First-principles data

## W(110) with a (2×1) overlayer of 0.5 ML O in threefold hollow sites, MoO2Cl2 adsorbed on a full inhibitor layer of aniline (bound by aniline → C6H6N* + ½ H2; 3.5 per nm²), lateral cell area: 1.70 nm²
rev-vdW-DF2//r2SCAN+rVV10 results
remark: not checked against measurements
adsorption energy for molecular (undissociated) adsorption, negative if favourable: -0.33 eV

## clean TiN(100) surface, reaction [C5HF6O2]* + Mo(CO)6 → [C5HF6O2]Mo(CO)5* + CO at a full inhibitor layer of hexafluoroacetylacetone (enol) (bound by Hhfac → C5HO2F6* + ½ H2; 2.8 per nm²), lateral cell area: 1.78 nm²
optB88-vdW//r2SCAN+rVV10 results
remark: not checked against measurements; from a constrained structure, not a true saddle
ETS relative to the separated reactants: 4.51 eV

## H-covered Ru(0001) (1 ML, fcc sites), reaction Hf(NMe2)4 → HfC8H24N4(H)* (in which its N bonds to the surface's H, with what it took from the surface in brackets; Hf(NMe2)4 = tetrakis(dimethylamido)hafnium), lateral cell area: 1.01 nm²
r2SCAN+rVV10 results
N–H separation at the saddle point for the bond that forms: 1.73 Å
lower bound on ν_imag of the transition state: 498 cm-1

## amorphous HfO2 with 6.7×10¹⁴ OH/cm², reaction [C8H17O3P]H* + Hf(NMe2)4 → [C8H17O3P]Hf(NMe2)3* + HNMe2 (Hf(NMe2)4 = tetrakis(dimethylamido)hafnium) at a full inhibitor layer of octylphosphonic acid (bound by OctPO3H2 + OH* → PC8H17O3* + H* + H2O; 5.0 per nm²), less one molecule per cell,, in-plane cell area 1.19 nm², pressure of the gas 10 Pa
transition-state theory on r2SCAN+rVV10 results
remark: not checked against measurements; from a constrained structure, not a true saddle; one patch of a glass that a learned potential made; the final products' energy is unknown; the reference layer relaxed to a lower form; with estimated vibrations
common logarithm of the net per-site reaction rate in s⁻¹ at 150 °C, competition from other reactions ignored: -53.0
common logarithm of the net per-site reaction rate in s⁻¹ at 250 °C, competition from other reactions ignored: -44.4
common logarithm of the net per-site reaction rate in s⁻¹ at 350 °C, competition from other reactions ignored: -38.5

## clean Mo(110), (cyclopentadienyl)indium adsorbed on a full inhibitor layer of butanethiol (bound by BuSH → C4H9S* + ½ H2; 5.9 per nm²), less one molecule per cell,, in-plane cell area 1.54 nm², pressure of the gas 10 Pa
transition-state theory on rev-vdW-DF2//r2SCAN+rVV10 results
remark: not checked against measurements; with estimated vibrations
log10 of the equilibrium fractional coverage of the molecular (non-dissociated) precursor state at 250 °C, ignoring its reactions: -9.8

## clean Pt(111), reaction C4H9S* + H2O → BuSH + OH* at a full inhibitor layer of butanethiol (bound by BuSH → C4H9S* + ½ H2; 5.4 per nm²), in-plane cell area 1.67 nm², pressure of the gas 10 Pa
transition-state theory on rev-vdW-DF2//r2SCAN+rVV10 results
remark: r2SCAN+rVV10 missed its lab check on layers' densities and losses; the reference surface relaxed to a lower form
Arrhenius activation energy of the surface reaction starting from the adsorbed state at 250 °C: 1.73 eV
log k (base 10, k in s⁻¹) for the surface reaction from the adsorbed state at 250 °C: -4.6
log10(k_rev/s⁻¹) at 250 °C: 13.0
decadic logarithm of the reaction probability per incident molecule at 250 °C: -19.7

## clean Cu(111), reaction [C4H11O3Si]H* + Hf(NMe2)4 → [C4H11O3Si]Hf(NMe2)3* + HNMe2 (Hf(NMe2)4 = tetrakis(dimethylamido)hafnium) at a full inhibitor layer of butyltrihydroxysilane (bound by Si(nBu)(OH)3 → SiC4H11O3* + ½ H2; 5.4 per nm²), lateral cell area: 1.48 nm²
rev-vdW-DF2//r2SCAN+rVV10 results
remark: not checked against measurements; from a constrained structure, not a true saddle; the reference layer relaxed to a lower form
ETS relative to the separated reactants: 4.42 eV
activation barrier from the adsorbed state: 4.88 eV

## amorphous SiO2 with 4.1×10¹⁴ OH/cm², reaction O-[C10H23Si]* + MoCl5 → O-MoCl4* + [C10H23Si]Cl at a full inhibitor layer of (dimethylamino)dimethyl(octyl)silane (bound by SiMe2(nOct)(NMe2) + H* → SiC10H23* + C2H7N; 2.8 per nm²), in-plane cell area 1.45 nm², pressure of the gas 10 Pa
transition-state theory on HSE06-D3(BJ)//r2SCAN+rVV10 results
remark: not checked against measurements; one patch of a glass that a learned potential made; the slab has a lower form; with estimated vibrations
common logarithm of the net per-site reaction rate in s⁻¹ at 250 °C, competition from other reactions ignored: -17.5
common logarithm of the net per-site reaction rate in s⁻¹ at 400 °C, competition from other reactions ignored: -13.7
common logarithm of the net per-site reaction rate in s⁻¹ at 550 °C, competition from other reactions ignored: -11.3

## Mo native oxide, modeled as a-MoO3 with 4.1 OH/nm², reaction [C4H12NSi]* + Ru(tmm)(CO)3 → [C4H12NSi]Ru(tmm)(CO)2* + CO (Ru(tmm)(CO)3 = tricarbonyl(trimethylenemethane)ruthenium) at a full inhibitor layer of bis(dimethylamino)dimethylsilane (bound by SiMe2(NMe2)2 + H* → SiC4H12N* + C2H7N; 2.0 per nm²), lateral cell area: 1.46 nm²
optB88-vdW//r2SCAN+rVV10 results
remark: not checked against measurements; an unconfirmed saddle; one patch of a glass that a learned potential made
ETS relative to the separated reactants: 0.99 eV
activation barrier from the adsorbed state: 1.75 eV

## amorphous Al2O3 with 7.2×10¹⁴ OH/cm², MoCl5 adsorbed on a full inhibitor layer of octylphosphonic acid (bound by OctPO3H2 → OctPO3H2*; 4.5 per nm²), lateral cell area: 1.11 nm²
rev-vdW-DF2//r2SCAN+rVV10 results
remark: not checked against measurements; one patch of a glass that a learned potential made; the reference layer relaxed to a lower form; the slab has a lower form
adsorption energy for molecular (undissociated) adsorption, negative if favourable: -0.48 eV

## β-Si3N4(0001) with 6.0 OH and 6.0 NH per nm², bis(ethylbenzene)molybdenum adsorbed, 1.50 nm² cell
ωB97M-V//r2SCAN+rVV10 results
remark: not checked against measurements; the slab has a lower form
adsorption energy for molecular (undissociated) adsorption, negative if favourable: -1.03 eV